Relaxed structures from a DFT study of an O vacancy near the interface of orthorhombic Hf0.5Zr0.5O2(100) on amorphous Al2O3

They can include metastable forms and reference structures, such as a clean host or a free molecule. Learned potentials proposed many of the starting structures, and made any amorphous part.

A periodic cell (Al54Hf25O180Zr25), relaxed in r2SCAN:
284
Lattice="11.3069 0 0 0.0483 11.343 0 0 0 24.4208" pbc="T T T"
O 7.116 3.966 0.047
O 6.206 1.596 0.085
O 3.627 8.187 0.11
O 7.529 8.7 0.109
O 4.494 10.776 0.091
O 1.397 3.412 0.162
O 4.699 4.484 0.215
O 8.629 6.124 0.158
O 10.083 10.091 0.372
O 8.974 2.175 0.477
O 11.135 6.46 0.515
O 1.819 10.991 0.52
Zr 6.428 11.1 0.94
Zr 4.148 6.389 1.05
Zr 1.917 1.652 1.137
Zr 8.872 4.256 1.147
Zr 11.103 8.332 1.232
Hf 1.081 5.072 1.414
Hf 9.876 0.622 1.541
Hf 5.547 3.044 1.455
Hf 7.552 7.218 1.5
Hf 3.256 9.735 1.459
O 3.794 1.821 1.797
O 8.175 10.948 1.961
O 10.659 4.033 2.063
O 1.554 8.597 2.063
O 5.936 6.163 2.222
O 9.446 7.923 2.415
O 0.417 1.136 2.491
O 2.802 5.638 2.523
O 5.095 10.213 2.467
O 7.316 3.41 2.559
O 6.072 1.215 2.697
O 3.872 7.998 2.728
O 1.638 3.395 2.78
O 8.376 5.673 2.791
O 10.582 10.269 2.85
O 0.38 6.4 3.099
O 7.099 8.539 3.104
O 2.649 10.939 3.12
O 9.395 1.761 3.21
O 4.88 3.935 3.215
Zr 4.357 0.641 3.723
Zr 8.811 9.66 3.708
Zr 11.153 2.891 3.782
Zr 2.121 7.429 3.789
Zr 6.596 5.129 3.865
Hf 7.562 1.843 4.074
Hf 3.077 4.084 4.113
Hf 9.887 6.369 4.074
Hf 5.332 8.655 4.087
Hf 0.809 10.896 4.096
O 3.176 2.018 4.622
O 0.944 8.858 4.642
O 7.717 11.115 4.621
O 10.004 4.336 4.656
O 5.442 6.614 4.693
O 0.15 1.276 5.13
O 2.415 5.822 5.129
O 9.218 8.095 5.09
O 4.69 10.39 5.122
O 6.941 3.53 5.19
O 5.804 1.303 5.37
O 1.313 3.549 5.408
O 8.097 5.832 5.381
O 3.557 8.127 5.38
O 10.364 10.37 5.428
O 8.845 2.017 5.829
O 4.348 4.286 5.842
O 11.13 6.561 5.814
O 6.626 8.848 5.806
O 2.088 11.076 5.836
Zr 1.954 1.784 6.411
Zr 8.751 4.083 6.418
Zr 4.23 6.364 6.412
Zr 11.01 8.63 6.405
Zr 6.511 10.902 6.393
Hf 9.983 0.611 6.726
Hf 5.5 2.872 6.749
Hf 0.967 5.141 6.728
Hf 7.769 7.419 6.715
Hf 3.264 9.694 6.745
O 3.792 1.705 7.297
O 10.588 3.974 7.301
O 6.087 6.248 7.25
O 1.542 8.574 7.293
O 8.322 10.812 7.308
O 0.458 1.103 7.742
O 2.737 5.653 7.717
O 7.268 3.404 7.774
O 9.528 7.945 7.767
O 5.055 10.195 7.804
O 6.154 1.147 8.039
O 8.459 5.667 7.994
O 3.907 7.95 8.004
O 10.655 10.196 8.033
O 1.618 3.382 8.058
O 9.403 1.757 8.49
O 4.901 3.97 8.494
O 0.379 6.281 8.457
O 7.166 8.502 8.458
O 2.689 10.799 8.504
Zr 6.629 5.157 9.023
Zr 2.127 7.38 9.017
Zr 4.396 0.576 9.055
Zr 11.113 2.858 9.062
Zr 8.848 9.709 9.088
Hf 0.827 10.814 9.303
Hf 7.608 1.851 9.426
Hf 3.101 4.002 9.372
Hf 9.889 6.389 9.36
Hf 5.387 8.576 9.41
O 5.369 6.533 9.829
O 3.191 1.961 9.938
O 0.929 8.802 9.916
O 10.065 4.361 10
O 7.71 11.17 9.972
O 2.442 5.723 10.249
O 0.191 1.183 10.318
O 7.008 3.582 10.371
O 9.302 8.109 10.424
O 4.741 10.327 10.519
O 8.062 5.886 10.555
O 10.303 10.433 10.637
O 5.736 1.347 10.722
O 1.306 3.472 10.732
O 3.521 8.06 10.67
O 6.786 8.89 11.012
O 8.886 2.015 11.175
O 4.358 4.226 11.229
O 11.119 6.6 11.191
O 2.105 10.905 11.197
Zr 1.882 1.546 11.544
Zr 4.101 6.271 11.647
Zr 8.626 4.164 11.668
Zr 11.062 8.753 11.659
Zr 6.517 10.862 11.713
Hf 0.799 5.046 11.905
Hf 7.882 7.42 11.971
Hf 3.391 9.537 12.123
Hf 10.012 0.612 12.181
Hf 5.339 2.739 12.225
O 5.91 6.834 12.347
O 10.452 4.11 12.671
O 2.349 5.928 12.739
O 8.445 10.681 12.71
O 3.43 1.966 12.77
O 1.506 8.534 12.797
O 0.392 1.631 12.949
O 7.098 3.397 12.99
O 8.323 5.714 13.115
O 9.674 8.085 13.14
O 11.113 10.355 13.125
O 6.113 0.922 13.223
O 5.199 9.8 13.194
O 3.815 7.707 13.436
O 7.379 8.271 13.832
O 9.428 1.964 13.923
O 1.37 3.872 13.917
Al 5.624 7.805 13.896
O 2.86 10.451 13.905
Al 10.974 2.97 13.963
O 4.41 3.805 14.136
Al 2.105 7.162 14.056
Al 8.673 9.512 14.086
Al 2.892 2.897 14.193
Al 1.194 9.918 14.207
Al 7.923 2.728 14.378
O 0.302 6.367 14.472
Al 7.673 5.731 14.755
O 5.924 6.084 14.802
Al 10.172 7.354 14.755
Al 6.396 0.339 14.854
Al 4.202 9.961 15.016
Al 4.462 5.178 15.204
O 1.583 8.426 15.296
O 7.774 10.555 15.268
O 8.108 4.141 15.438
Al 0.969 4.967 15.419
O 2.752 5.828 15.351
O 10.027 9.055 15.409
O 6.992 1.822 15.509
O 2.336 2.086 15.55
O 5.252 8.529 15.494
O 10.816 3.859 15.6
O 8.89 6.621 15.741
O 0.764 10.968 15.653
O 5.055 11.333 15.812
Al 1.645 0.897 16.52
O 3.225 9.946 16.538
Al 11.006 9.953 16.605
Al 9.393 3.984 16.675
O 4.422 4.875 16.953
Al 6.081 8.149 17.005
Al 2.213 8.631 16.956
Al 8.202 10.302 16.963
Al 7.326 1.998 17.202
O 1.161 5.237 17.238
O 9.076 2.334 17.312
O 7.828 8.627 17.333
O 6.619 6.453 17.434
O 9.804 10.899 17.446
Al 2.908 5.662 17.501
Al 4.333 11.014 17.501
O 7.288 0.299 17.747
Al 8.486 6.877 17.66
O 0.458 1.381 17.763
O 3.125 7.386 17.767
O 0.706 9.142 17.825
O 2.789 0.651 17.864
O 6.441 3.228 17.919
Al 5.9 4.854 17.923
O 5.337 9.438 17.927
O 9.046 5.13 17.984
Al 10.1 1.186 18.239
Al 0.136 5.929 18.572
O 5.059 0.301 19.019
Al 1.642 1.1 19.18
O 3.153 5.357 19.31
Al 0.088 8.327 19.355
Al 6.899 0.122 19.463
O 1.258 6.99 19.489
Al 5.01 9.251 19.618
O 1.688 2.856 19.744
O 5.859 4.956 19.686
O 7.997 6.824 19.703
O 10.213 2.125 19.787
O 10.867 4.753 19.79
Al 3.095 7.247 19.766
O 3.232 9.217 19.846
O 5.016 7.507 19.866
O 8.793 0.194 19.982
Al 9.072 5.159 19.975
O 0.538 11.183 19.978
O 9.842 8.913 20.109
Al 3.063 3.892 20.245
O 4.458 2.842 20.328
O 8.131 3.722 20.299
Al 6.32 6.474 20.344
O 6.825 1.643 20.36
Al 0.098 3.222 20.413
O 6.442 10.029 20.355
O 2.758 0.561 20.523
Al 4.436 1.092 20.452
Al 6.283 3.389 20.466
Al 8.611 1.998 20.63
Al 10.252 10.607 20.649
Al 2.064 10.252 20.755
O 0.842 8.938 20.988
Al 8.927 7.711 21.136
O 9.306 6.004 21.585
O 3.059 7.178 21.809
O 2.528 4.303 21.939
O 5.01 0.307 21.965
O 7.758 8.715 22.035
O 0.226 2.768 22.122
O 6.426 6.266 22.079
Al 6.333 10.312 22.106
O 6.243 3.526 22.279
O 8.746 2.072 22.397
O 0.475 6.352 22.444
Al 0.29 8.11 22.425
O 2.793 10.106 22.423
O 10.299 10.582 22.401
Al 2.139 5.908 22.642
O 5.31 8.907 22.553
Al 3.607 8.563 22.804
Al 1.802 2.988 22.916
O 9.883 8.001 22.898
Al 3.651 0.149 23.111
Al 6.602 7.79 23.111
Al 10.063 6.006 23.299
O 2.743 1.61 23.391
Al 7.3 2.495 23.394
Al 10.193 2.474 23.414
Al 6.058 4.985 23.401
Al 8.857 9.594 23.402
O 7.448 10.886 23.378
O 10.041 4.228 23.775
O 0.827 8.947 23.837
Al 0.256 10.689 23.816
O 11.152 1.106 24.23
O 5.927 6.693 24.333
O 2.422 5.843 24.374

A periodic cell (Al54Hf25O180Zr25, charge +2), relaxed in r2SCAN:
284
Lattice="11.3069 0 0 0.0483 11.343 0 0 0 24.4208" pbc="T T T"
O 7.125 3.953 0.031
O 6.184 1.587 0.065
O 8.653 6.094 0.133
O 3.649 8.154 0.137
O 7.586 8.644 0.082
O 4.516 10.722 0.084
O 1.403 3.365 0.198
O 4.709 4.469 0.218
O 10.12 10.017 0.361
O 8.971 2.145 0.478
O 11.16 6.415 0.455
O 1.836 10.947 0.517
Zr 6.43 11.113 0.964
Zr 8.882 4.231 1.142
Zr 4.172 6.364 1.078
Zr 1.933 1.605 1.175
Zr 11.13 8.263 1.219
Hf 1.096 5.041 1.43
Hf 5.553 3.035 1.46
Hf 7.586 7.196 1.501
Hf 3.275 9.713 1.484
Hf 9.888 0.582 1.556
O 3.812 1.798 1.808
O 8.185 10.909 1.942
O 10.666 4.019 2.059
O 1.569 8.578 2.053
O 5.959 6.153 2.213
O 9.468 7.902 2.403
O 0.426 1.115 2.509
O 2.812 5.622 2.537
O 5.109 10.208 2.477
O 7.324 3.403 2.552
O 6.093 1.204 2.688
O 3.883 7.987 2.742
O 1.644 3.378 2.794
O 8.393 5.655 2.782
O 10.579 10.267 2.858
O 0.381 6.405 3.061
O 7.111 8.519 3.094
O 2.656 10.942 3.112
O 9.402 1.748 3.201
O 4.889 3.928 3.214
Zr 4.37 0.636 3.731
Zr 8.814 9.645 3.711
Zr 11.155 2.879 3.789
Zr 2.128 7.418 3.795
Zr 6.609 5.121 3.867
Hf 7.575 1.839 4.078
Hf 3.086 4.074 4.123
Hf 9.897 6.359 4.072
Hf 5.349 8.644 4.094
Hf 0.812 10.888 4.104
O 3.185 2.01 4.627
O 0.954 8.85 4.637
O 7.725 11.11 4.613
O 10.013 4.329 4.655
O 5.454 6.604 4.693
O 0.152 1.27 5.139
O 2.419 5.816 5.135
O 9.228 8.084 5.085
O 4.698 10.383 5.125
O 6.948 3.527 5.192
O 5.812 1.301 5.363
O 1.318 3.542 5.412
O 8.106 5.827 5.378
O 3.568 8.119 5.383
O 10.373 10.362 5.432
O 8.852 2.015 5.827
O 4.354 4.283 5.845
O 11.144 6.556 5.8
O 6.641 8.845 5.801
O 2.094 11.072 5.836
Zr 1.959 1.779 6.412
Zr 8.757 4.08 6.419
Zr 4.235 6.359 6.413
Zr 11.017 8.623 6.401
Zr 6.516 10.901 6.389
Hf 9.992 0.607 6.725
Hf 5.507 2.87 6.748
Hf 0.975 5.137 6.729
Hf 7.774 7.414 6.714
Hf 3.271 9.69 6.742
O 3.799 1.704 7.295
O 10.592 3.979 7.304
O 6.09 6.251 7.255
O 1.548 8.571 7.29
O 8.327 10.812 7.304
O 2.743 5.651 7.729
O 0.464 1.103 7.751
O 7.273 3.406 7.783
O 9.531 7.946 7.763
O 5.062 10.194 7.805
O 6.162 1.147 8.03
O 8.457 5.668 7.997
O 3.911 7.951 8.007
O 10.661 10.196 8.033
O 1.622 3.381 8.058
O 9.408 1.758 8.489
O 4.904 3.97 8.496
O 0.38 6.288 8.453
O 7.171 8.502 8.463
O 2.693 10.8 8.504
Zr 4.395 0.582 9.04
Zr 6.622 5.163 9.024
Zr 2.124 7.39 9.011
Zr 11.115 2.861 9.058
Zr 8.851 9.716 9.074
Hf 9.887 6.397 9.348
Hf 0.83 10.828 9.298
Hf 7.609 1.863 9.414
Hf 3.1 4.016 9.365
Hf 5.389 8.582 9.403
O 5.365 6.541 9.838
O 3.201 1.97 9.939
O 0.932 8.817 9.918
O 10.071 4.373 10.002
O 7.718 11.18 9.97
O 0.188 1.191 10.333
O 2.427 5.734 10.264
O 6.989 3.585 10.389
O 9.299 8.118 10.422
O 4.743 10.336 10.525
O 8.06 5.891 10.56
O 10.298 10.445 10.632
O 5.745 1.351 10.703
O 1.312 3.477 10.724
O 3.518 8.072 10.671
O 6.782 8.902 11.025
O 8.887 2.038 11.173
O 4.349 4.25 11.23
O 11.12 6.623 11.186
O 2.108 10.921 11.2
Zr 1.896 1.565 11.541
Zr 4.096 6.285 11.648
Zr 11.054 8.77 11.642
Zr 8.637 4.173 11.661
Zr 6.53 10.88 11.697
Hf 0.811 5.071 11.866
Hf 7.886 7.431 11.959
Hf 3.399 9.56 12.099
Hf 10.021 0.631 12.155
Hf 5.367 2.757 12.169
O 5.911 6.84 12.356
O 10.475 4.14 12.662
O 8.44 10.709 12.711
O 3.445 2.017 12.763
O 2.331 5.945 12.768
O 1.498 8.564 12.798
O 0.396 1.652 12.952
O 7.091 3.439 12.994
O 8.362 5.739 13.12
O 9.675 8.114 13.146
O 11.1 10.38 13.12
O 6.109 0.952 13.207
O 5.211 9.809 13.214
O 3.806 7.739 13.426
O 7.387 8.271 13.849
O 9.414 2.003 13.922
Al 10.959 2.984 13.941
Al 5.62 7.857 13.863
O 2.866 10.482 13.895
O 1.374 3.889 13.966
Al 2.088 7.223 14.034
Al 8.656 9.541 14.074
Al 2.914 2.926 14.194
O 4.4 3.869 14.167
Al 1.196 9.963 14.167
Al 7.911 2.769 14.38
O 0.29 6.402 14.541
Al 7.676 5.777 14.729
Al 6.383 0.372 14.834
O 5.941 6.132 14.828
Al 10.153 7.391 14.753
Al 4.205 9.979 14.986
Al 4.491 5.235 15.2
O 1.543 8.477 15.292
O 7.743 10.571 15.274
Al 0.899 4.948 15.4
O 2.794 5.98 15.386
O 9.992 9.093 15.425
O 6.992 1.844 15.514
O 8.064 4.191 15.451
O 5.234 8.537 15.481
O 2.416 2.122 15.578
O 10.767 3.877 15.592
O 0.775 11.038 15.615
O 5.004 0.003 15.809
O 8.887 6.646 15.783
Al 1.684 0.932 16.498
O 3.247 9.92 16.537
Al 10.97 10.065 16.537
Al 9.366 4.089 16.662
Al 6.104 8.195 16.95
Al 2.126 8.714 16.949
O 4.367 4.996 17.011
Al 8.175 10.346 16.965
Al 7.303 2.046 17.204
O 1.241 5.089 17.211
Al 2.847 5.832 17.234
O 9.051 2.441 17.319
O 7.853 8.642 17.341
O 6.557 6.487 17.438
O 9.777 10.986 17.428
Al 4.346 11.009 17.482
Al 8.332 6.857 17.652
O 7.283 0.349 17.776
O 0.491 1.387 17.76
O 0.634 9.253 17.78
O 2.796 0.619 17.855
O 6.402 3.282 17.904
Al 5.856 4.891 17.931
O 5.359 9.439 17.899
O 9.096 5.239 17.996
O 2.799 7.426 17.977
Al 10.116 1.287 18.119
O 11.122 6.933 18.844
Al 0.706 5.49 18.875
O 5.032 0.232 19.052
Al 1.663 1.032 19.172
Al 0.054 8.539 19.323
Al 6.884 0.135 19.494
O 2.517 5.497 19.527
O 8.031 6.866 19.644
Al 5.07 9.319 19.598
O 5.745 5.012 19.69
O 10.174 1.963 19.79
O 1.655 2.79 19.76
O 10.915 4.538 19.842
O 5.06 7.53 19.831
Al 9.163 5.141 19.925
Al 3.241 7.364 19.921
O 3.312 9.238 19.867
O 0.56 11.037 19.996
O 8.642 0.17 20.139
O 9.852 8.994 20.114
O 8.121 3.738 20.227
O 6.733 1.693 20.325
O 4.394 2.881 20.276
Al 2.959 3.877 20.309
Al 6.377 6.499 20.337
O 6.478 10.017 20.367
O 2.76 0.538 20.525
Al 4.443 1.11 20.465
Al 0.065 3.009 20.489
Al 6.242 3.436 20.452
Al 8.531 1.996 20.63
Al 10.173 10.696 20.672
O 1.06 8.623 20.812
Al 2.103 10.214 20.77
Al 8.977 7.717 21.131
O 9.358 5.99 21.512
O 3.135 7.14 21.822
O 5.02 0.292 21.962
O 2.527 4.238 22.004
O 7.791 8.702 22.023
O 6.485 6.26 22.055
Al 6.369 10.297 22.121
O 0.235 2.622 22.171
O 6.221 3.54 22.257
O 8.72 2.081 22.383
O 0.531 6.292 22.371
Al 0.338 8.046 22.366
O 2.806 10.065 22.42
O 10.394 10.543 22.388
O 5.343 8.884 22.549
Al 2.18 5.863 22.68
O 9.93 7.965 22.819
Al 3.654 8.55 22.857
Al 1.797 2.924 22.973
Al 3.673 0.116 23.125
Al 6.644 7.768 23.11
Al 10.086 5.954 23.272
O 2.76 1.563 23.411
Al 10.169 2.414 23.45
Al 7.275 2.493 23.385
Al 6.067 4.987 23.407
Al 8.88 9.556 23.417
O 7.482 10.862 23.392
O 10.055 4.184 23.744
O 0.869 8.89 23.774
Al 0.296 10.639 23.833
O 11.143 1.05 24.262
O 5.931 6.669 24.307
O 2.44 5.819 24.394

A periodic cell (Al54Hf25O180Zr25, charge +1, net moment 1 μB), relaxed in r2SCAN:
284
Lattice="11.3069 0 0 0.0483 11.343 0 0 0 24.4208" pbc="T T T"
O 6.177 1.597 0.088
O 7.118 3.973 0.052
O 3.623 8.18 0.111
O 7.545 8.683 0.12
O 4.498 10.763 0.094
O 1.4 3.406 0.182
O 4.691 4.484 0.229
O 8.661 6.104 0.232
O 10.088 10.098 0.366
O 8.934 2.147 0.475
O 11.16 6.481 0.539
O 1.821 10.992 0.527
Zr 6.42 11.111 0.966
Zr 4.147 6.393 1.071
Zr 1.911 1.649 1.161
Zr 8.855 4.229 1.198
Zr 11.103 8.367 1.253
Hf 1.087 5.065 1.438
Hf 5.53 3.043 1.467
Hf 7.55 7.208 1.527
Hf 3.258 9.732 1.467
Hf 9.871 0.615 1.557
O 3.792 1.814 1.803
O 8.175 10.932 1.963
O 10.658 4.04 2.085
O 1.557 8.598 2.071
O 5.928 6.151 2.238
O 9.452 7.913 2.427
O 0.412 1.131 2.51
O 2.805 5.633 2.538
O 5.093 10.211 2.472
O 7.301 3.402 2.568
O 6.071 1.207 2.694
O 3.871 7.995 2.726
O 1.636 3.388 2.785
O 8.361 5.662 2.819
O 10.587 10.252 2.836
O 0.386 6.387 3.116
O 7.098 8.535 3.113
O 2.646 10.94 3.119
O 9.387 1.768 3.207
O 4.872 3.921 3.226
Zr 4.352 0.642 3.728
Zr 8.81 9.655 3.717
Zr 11.15 2.891 3.796
Zr 2.117 7.426 3.798
Zr 6.581 5.127 3.887
Hf 7.555 1.84 4.083
Hf 3.071 4.082 4.124
Hf 9.885 6.364 4.08
Hf 5.327 8.655 4.093
Hf 0.806 10.896 4.098
O 3.163 2.015 4.623
O 0.935 8.856 4.639
O 7.707 11.113 4.615
O 9.995 4.332 4.664
O 5.432 6.616 4.699
O 0.139 1.273 5.136
O 2.408 5.822 5.141
O 9.209 8.09 5.093
O 4.68 10.39 5.123
O 6.933 3.526 5.199
O 5.793 1.303 5.36
O 1.305 3.548 5.404
O 8.086 5.829 5.385
O 3.549 8.127 5.375
O 10.35 10.369 5.408
O 8.835 2.014 5.824
O 4.344 4.288 5.841
O 11.12 6.561 5.815
O 6.616 8.849 5.803
O 2.076 11.073 5.831
Zr 1.947 1.784 6.41
Zr 8.744 4.084 6.42
Zr 4.218 6.366 6.414
Zr 11.002 8.631 6.397
Zr 6.5 10.902 6.387
Hf 9.978 0.611 6.716
Hf 5.494 2.872 6.748
Hf 0.96 5.141 6.728
Hf 7.76 7.419 6.71
Hf 3.253 9.694 6.739
O 6.075 6.25 7.248
O 3.787 1.701 7.283
O 10.584 3.972 7.293
O 1.535 8.57 7.282
O 8.316 10.809 7.291
O 0.452 1.103 7.74
O 2.732 5.647 7.727
O 7.262 3.403 7.782
O 9.519 7.948 7.759
O 5.046 10.192 7.799
O 6.148 1.144 8.02
O 1.611 3.379 8.044
O 8.448 5.668 7.977
O 3.893 7.951 7.996
O 10.652 10.197 8.01
O 0.372 6.284 8.447
O 9.396 1.75 8.476
O 4.891 3.969 8.487
O 7.155 8.502 8.451
O 2.68 10.802 8.492
Zr 4.387 0.578 9.037
Zr 11.104 2.858 9.05
Zr 6.612 5.166 9.012
Zr 2.114 7.387 9.009
Zr 8.838 9.716 9.063
Hf 9.875 6.399 9.337
Hf 0.817 10.827 9.286
Hf 7.599 1.858 9.408
Hf 3.087 4.017 9.356
Hf 5.372 8.585 9.397
O 5.348 6.539 9.822
O 3.192 1.971 9.918
O 0.923 8.814 9.899
O 10.044 4.367 9.966
O 7.698 11.173 9.951
O 0.182 1.188 10.314
O 2.413 5.731 10.252
O 6.966 3.582 10.377
O 9.286 8.12 10.402
O 8.043 5.897 10.517
O 4.723 10.338 10.51
O 10.293 10.439 10.603
O 5.733 1.346 10.692
O 1.298 3.474 10.705
O 3.506 8.072 10.666
O 6.753 8.899 10.998
O 8.875 2.03 11.144
O 4.331 4.246 11.218
O 11.106 6.612 11.17
O 2.096 10.918 11.183
Zr 1.897 1.561 11.524
Zr 8.628 4.177 11.626
Zr 4.09 6.286 11.641
Zr 11.052 8.763 11.627
Zr 6.509 10.874 11.692
Hf 0.817 5.067 11.867
Hf 7.867 7.44 11.933
Hf 10.011 0.616 12.133
Hf 3.377 9.558 12.109
Hf 5.363 2.762 12.155
O 5.895 6.832 12.348
O 10.461 4.115 12.617
O 3.462 1.983 12.739
O 2.341 5.964 12.736
O 8.435 10.698 12.665
O 1.483 8.549 12.794
O 0.401 1.609 12.921
O 7.089 3.438 12.968
O 8.32 5.729 13.048
O 9.651 8.107 13.091
O 11.093 10.367 13.096
O 6.129 0.963 13.193
O 5.176 9.844 13.197
O 3.801 7.743 13.441
O 1.406 3.872 13.834
O 7.35 8.319 13.778
O 9.421 1.967 13.871
Al 10.989 2.955 13.874
Al 5.612 7.822 13.878
O 2.834 10.466 13.902
Al 2.085 7.193 14.044
Al 8.649 9.545 14.046
Al 2.922 2.906 14.16
O 4.404 3.848 14.171
Al 1.165 9.938 14.185
Al 7.909 2.715 14.321
O 0.282 6.36 14.46
Al 7.633 5.715 14.657
Al 10.168 7.385 14.676
Al 6.357 0.372 14.823
O 5.906 6.101 14.818
Al 4.186 9.957 14.99
Al 4.428 5.218 15.236
O 7.76 10.615 15.225
Al 1.002 4.938 15.346
O 1.529 8.439 15.295
O 8.133 4.156 15.363
O 2.716 5.871 15.366
O 10.007 9.09 15.353
O 6.975 1.85 15.489
O 2.352 2.113 15.526
O 10.878 3.795 15.49
O 5.244 8.53 15.482
O 8.812 6.695 15.579
O 0.746 10.992 15.642
O 5.035 11.333 15.802
Al 1.651 0.92 16.481
Al 9.468 3.985 16.502
O 3.218 9.908 16.529
Al 10.964 9.974 16.569
Al 8.17 10.388 16.919
O 4.384 5.013 17.023
Al 6.106 8.172 16.97
Al 2.149 8.643 16.954
Al 7.325 2.065 17.171
O 1.145 5.081 17.207
O 7.805 8.711 17.249
O 9.084 2.411 17.255
O 6.728 6.48 17.447
Al 8.577 6.991 17.405
O 9.784 10.961 17.419
Al 4.316 10.991 17.479
Al 2.808 5.686 17.568
O 0.478 1.426 17.738
O 9.572 5.32 17.665
O 7.289 0.376 17.759
O 2.775 0.632 17.837
O 0.648 9.178 17.809
O 6.484 3.34 17.852
Al 5.899 4.935 17.932
O 2.942 7.409 17.913
O 5.327 9.423 17.907
Al 10.117 1.259 18.124
Al 11.208 5.533 18.43
O 5.025 0.244 19.027
Al 1.636 1.074 19.159
O 0.595 6.85 19.24
O 3.014 5.432 19.412
Al 0.091 8.451 19.373
Al 6.875 0.119 19.468
Al 5.04 9.289 19.605
O 1.623 2.846 19.747
O 5.811 4.977 19.7
O 10.148 2.006 19.768
Al 3.252 7.269 19.836
O 5.095 7.522 19.841
O 10.686 4.618 19.884
O 8.094 6.686 19.854
O 3.279 9.199 19.887
O 0.53 11.108 19.958
O 8.662 0.135 20.119
O 9.855 8.898 20.157
O 6.738 1.663 20.327
O 4.397 2.854 20.306
O 8.073 3.696 20.302
Al 2.987 3.897 20.276
Al 0.025 3.104 20.446
Al 9.021 5.126 20.36
Al 6.367 6.466 20.376
O 6.447 10.023 20.366
O 2.742 0.554 20.502
Al 4.428 1.091 20.45
Al 6.21 3.402 20.494
Al 8.535 1.946 20.642
Al 10.196 10.642 20.659
Al 2.081 10.24 20.765
O 0.957 8.82 20.946
Al 8.961 7.703 21.248
O 9.278 5.99 21.837
O 3.084 7.157 21.791
O 5 0.303 21.962
O 2.489 4.283 21.966
O 0.196 2.702 22.144
O 6.398 6.257 22.106
O 7.748 8.707 22.054
Al 6.338 10.309 22.116
O 6.208 3.522 22.296
O 8.723 2.095 22.396
Al 0.308 8.116 22.429
O 2.791 10.107 22.428
O 10.364 10.604 22.393
O 0.485 6.36 22.465
O 5.309 8.902 22.56
Al 2.143 5.898 22.663
Al 3.609 8.566 22.815
Al 1.772 2.966 22.94
O 9.904 8.056 22.909
Al 3.655 0.148 23.127
Al 6.595 7.789 23.138
O 2.732 1.599 23.391
Al 7.288 2.495 23.422
Al 10.168 2.453 23.45
Al 6.04 4.982 23.428
Al 10.118 5.99 23.446
Al 8.85 9.598 23.436
O 7.452 10.886 23.388
O 10.078 4.2 23.842
O 0.845 8.954 23.839
Al 0.274 10.698 23.824
O 11.146 1.109 24.266
O 2.427 5.84 24.387
O 5.935 6.692 24.36
